DFT results

compound	space group	case	functional	shear modulus [GPa]	E [GPa]
tetragonal PtGe<sub>2</sub>O<sub>6</sub>	P4<sub>2</sub>/mnm, no. 136	non-spin-polarized	DFT (r2SCAN)	123	319
orthorhombic La<sub>9</sub>Ni<sub>5</sub>O<sub>19</sub>	Fmm2, no. 42	-	r2SCAN+U	60	157
monoclinic Ga<sub>3</sub>MoO<sub>6</sub>	P2<sub>1</sub>/m, no. 11	-	r2SCAN+U	65	174
MnV11N6H2	Cm	-	DFT (r2SCAN)	144	364